Simulation summary

According to DD-PBE0 on HSE06 geometries, a defect pair of Si-site Al and an interstitial O atom in beta-Si3N4 (charge 0, spin 1/2, about C1 symmetry, nucleus: N with 1 O at 1.44 Å, 2 Si at 1.78 to 1.81 Å and 1 Al at 1.99 Å, 1.44 Å from the atom with the most spin) has an isotropic ¹⁴N hyperfine coupling a of 1.73 MHz, an axial ¹⁴N hyperfine coupling b (A∥ = a + 2b) of 3.43 MHz, a quadrupole coupling eQVzz/h of ¹⁴N of 5.55 MHz and a net spin on the atom (in its Voronoi cell) of 0.044 electrons.